Simulation summary

the strontium zinc phosphide SrZn₂P₄ (I4/mmm, no. 139) was studied in LDA (remark: doubtful: it includes the strain energy of another functional's geometry), where its heat of formation equals -0.28 eV/atom.